Calculated properties

tin(IV) oxide in Pmn2₁, #31 by DFT-PBEsol => density 7.320 g/cm³, lattice constant a 3.555 Å, lattice constant b 5.402 Å, lattice constant c 3.560 Å, mean distance from the Sn site to its 7 nearest neighbours 2.217 Å [expt.: SnO2 (P42/mnm): density 7 g/cm³ (288 to 298 K)]
CsRbSb₂STe₃ in P1, #1 by DFT-r2SCAN => density 4.211 g/cm³, mean distance to the nearest neighbour 2.856 Å, lattice constant a 6.853 Å, lattice constant b 7.277 Å, lattice constant c 7.611 Å, mean distance from Rb to its 2 nearest neighbours 3.513 Å
GaAlN2 in P2/m by DFT-PBEsol => density 5.852 g/cm³, mean distance to the nearest neighbour 2.054 Å, lattice constant a 5.067 Å, lattice constant b 2.924 Å, lattice constant c 7.165 Å, β of the conventional cell 90.02 °
caesium auride oxide in Pm3̄m, #221 by DFT-r2SCAN (remark: doubtful) => density 5.169 g/cm³